DFT results

LAK predicts that Ga$_{2}$IrRu in #123 has a computed bandgap of 0.00 eV.

PET-MAD-S 1.6+D3(BJ) (machine-learned potential) predicts that In4GeSb2Te in I-42m has a formation energy per atom of -0.21 eV/atom.

r²SCAN predicts that Al$_{2}$GaN$_{3}$ in #44 (-0.75% uniaxial deformation along [001]) has an E$_{strain}$ of 0.353 meV/atom and a uniaxial stress σ (positive in tension) of -1.409 GPa.

MACE-MPA-0 (machine-learned potential) gives BaSn$_{2}$Te$_{4}$Tl$_{2}$ in #12 (+3% strain along [010], no Poisson relaxation) an E$_{strain}$ of 3.791 meV/atom and a uniaxial stress σ (positive in tension) of 1.017 GPa.

GGA-PBEsol gives Mo3Ir in Pm-3n (+2% uniaxial strain along [111], other dimensions held) a mean density of states in a window of roughly ±0.2 eV centred on E$_{F}$ of 1.143 states/eV per atom, an E$_{strain}$ of 7.957 meV/atom and a uniaxial stress σ (positive in tension) of 8.130 GPa.

GGA-PBEsol predicts that Ba2YTaO6 in C2/m (remark: doubtful) has an average electron effective mass of 0.65 m_e.

BEEF-vdW gives TiTaMo2 in F-43m (remark: without LO-TO splitting) a highest optical phonon frequency at Γ of 262 cm⁻¹.

HSE predicts that CuNi$_{5}$ in #123 has a computed bandgap of 0.00 eV.

MS0 gives Co$_{2}$NbTa$_{3}$ in #42 a formation energy per atom of -0.23 eV/atom.

r²SCAN gives Mo$_{2}$NiRu in #123 a mean density of states in a window of roughly ±0.2 eV centred on E$_{F}$ of 0.609 states/eV per atom, an average Fermi velocity of 5.215 10⁵ m/s, a Hill-averaged shear modulus G$_{H}$ of 124.8 GPa, a Hill-averaged Young's modulus of 325.8 GPa, a second-order elastic constant C$_{11}$ of 367.7 GPa and a second-order elastic constant C$_{12}$ of 261.0 GPa.

HSE predicts that Ca$_{2}$CoLa$_{4}$Ni$_{3}$ in #8 (biaxial ε$_{∥}$ = -2%, (001) plane) has a volume per atom of 26.2 Å³/atom.

GFN1-xTB (tight binding) gives As$_{4}$Ga$_{4}$InP in #160 (biaxial ε$_{∥}$ = +1.5%, (0001) plane) a volume per atom of 24.4 Å³/atom.